Relaxed structures from a DFT study of Cd on Al's site in AlN (P63mc)

They can include metastable forms, forms that only their symmetry keeps from distorting, and reference structures, such as a clean host or a free molecule. Many lattices were held, and may come from another functional. Learned potentials proposed many of the starting structures, and made any amorphous part.

A supercell with the defect (79 Al, 1 Cd and 80 N atoms, charge +1, net moment 2 μB), relaxed in HSE06:
160
Lattice="-12.4285 0 0 6.2142 -5.3817 9.9579 -1.5536 13.4542 0" pbc="T T T"
Al -3.117 1.809 -0.001
Al -12.462 1.868 0.002
Al -9.305 1.854 0
Al -7.752 4.497 0.005
Al -4.665 4.483 0.003
Al -1.571 4.508 0.002
Al -9.305 7.149 0.003
Al -6.208 7.176 0.004
Al -3.119 7.161 0.003
Al -10.839 9.785 0.008
Al -1.563 9.783 0.016
Al -4.661 9.861 0.002
Al -9.266 12.562 0.011
Al -6.211 12.568 0.004
Al -3.167 12.599 0.023
N -7.764 -0.901 1.901
N -4.657 -0.894 1.898
N -1.553 -0.892 1.904
N -9.321 1.8 1.899
N -6.217 1.787 1.897
N -3.107 1.793 1.898
N -0.008 1.807 1.902
N -10.877 4.483 1.898
N -7.762 4.486 1.907
N -4.662 4.483 1.904
N -1.56 4.491 1.901
N -9.315 7.164 1.906
N -6.211 7.177 1.908
N -3.11 7.173 1.904
N 0 7.175 1.899
N -10.869 9.852 1.902
N -7.764 9.866 1.901
N -4.657 9.87 1.903
N -1.552 9.859 1.901
N -10.872 -0.902 2.148
Al -7.768 0.9 2.493
Al -4.661 0.9 2.491
Al -1.556 0.908 2.5
Al -10.879 0.971 2.524
Al -9.32 3.6 2.488
Al -6.212 3.582 2.485
Al -3.107 3.589 2.488
Al -0.007 3.605 2.494
Al -10.876 6.276 2.486
Al -7.76 6.277 2.497
Al -4.662 6.275 2.494
Al -1.554 6.28 2.49
Al -9.31 8.956 2.488
Al -6.211 8.969 2.493
Al -3.114 8.96 2.494
Al 0.004 8.961 2.5
Al -10.815 11.618 2.53
Al -1.61 11.624 2.534
Al -7.756 11.659 2.491
Al -4.669 11.661 2.496
N -9.314 -1.799 4.412
N -6.213 -1.787 4.384
N -3.105 -1.788 4.388
N -0.007 -1.799 4.413
N -7.77 0.897 4.389
N -4.66 0.897 4.388
N -1.551 0.898 4.393
N 1.551 0.904 4.409
N -9.324 3.586 4.385
N -6.213 3.579 4.381
N -3.102 3.584 4.385
N -0.001 3.59 4.392
N -7.762 6.28 4.406
N -4.661 6.277 4.402
N -1.551 6.278 4.389
N 1.551 6.278 4.386
N -9.324 8.972 4.382
N -6.213 8.973 4.398
N -3.104 8.971 4.387
N -0.001 8.97 4.394
Al -7.76 -0.89 4.989
Al -4.66 -0.895 4.981
Al -1.561 -0.889 4.993
Al 1.554 -0.897 4.988
Al -9.314 1.798 4.987
Al -6.212 1.789 4.977
Al -3.108 1.792 4.98
Al -0.009 1.803 4.992
Al -7.765 4.471 4.96
Al -4.659 4.47 4.963
Al -1.555 4.484 4.979
Al 1.553 4.485 4.977
Al -9.329 7.179 4.96
Al -6.208 7.181 4.981
Al -3.1 7.176 4.969
Al 0 7.172 4.977
Al -7.775 9.875 4.967
Al -4.654 9.874 4.973
Al -1.554 9.855 4.995
Al 1.553 9.856 4.991
N -6.235 -3.572 6.857
N -3.095 -3.576 6.865
N -0.001 -3.591 6.888
N 3.102 -3.587 6.885
N -7.775 -0.891 6.88
N -4.661 -0.899 6.879
N -1.55 -0.895 6.883
N 1.551 -0.898 6.881
N -6.214 1.785 6.878
N -3.103 1.784 6.877
N 0.001 1.796 6.885
N 3.104 1.791 6.88
N -7.767 4.463 6.858
N -4.657 4.457 6.858
N -1.553 4.481 6.88
N 1.556 4.485 6.878
N -9.333 7.185 6.86
N -6.209 7.181 6.918
N -3.095 7.178 6.868
N 0.001 7.176 6.876
Al -4.629 6.245 7.412
Al -7.792 6.259 7.376
Al -6.222 9.026 7.433
Al -6.221 -1.781 7.468
Al -3.104 -1.784 7.471
Al -0.001 -1.794 7.473
Al 3.104 -1.79 7.47
Al -7.77 0.899 7.47
Al -4.658 0.894 7.467
Al -1.549 0.897 7.474
Al 1.551 0.895 7.471
Al -6.211 3.576 7.456
Al -3.099 3.572 7.465
Al 0.003 3.588 7.47
Al 3.103 3.581 7.461
Al -1.546 6.274 7.459
Al 1.55 6.279 7.454
Al -3.111 8.97 7.466
Al -0.002 8.968 7.47
Al 3.105 8.978 7.46
N -4.681 -4.224 9.3
N -4.459 6.126 9.301
N 4.443 6.143 9.283
N -1.565 -4.488 9.372
N 1.552 -4.483 9.37
N 4.658 -4.47 9.368
N -3.089 -1.751 9.369
N 0.001 -1.798 9.373
N 3.102 -1.786 9.37
N -6.241 -1.74 9.365
N -4.656 0.901 9.369
N -1.536 0.896 9.371
N 1.55 0.891 9.371
N 4.653 0.912 9.369
N -3.076 3.545 9.367
N -6.208 3.58 9.364
N 0.01 3.586 9.371
N 3.092 3.567 9.365
N -1.525 6.268 9.362
N 1.547 6.275 9.36
Cd -6.167 7.229 9.88
Al -0.002 -3.587 9.956
Al -4.664 -0.889 9.953
Al -6.212 1.78 9.956
Al -1.544 4.471 9.957
